Calculated properties

GGA-PBE gives K2PdF4 in I4/mmm (-1% biaxial strain in the (001) plane) a density of states N(E) averaged over approximately EF ± 0.2 eV of 0.251 states/eV per atom, a total energy per atom referenced to zero strain of 1.168 meV atom⁻¹ and a direction-averaged in-plane stress σip (positive for tension) of -0.736 GPa. PBE+U gives Gd2AsP5 in No. 12 a net spin moment of 1.79 Bohr magnetons per atom.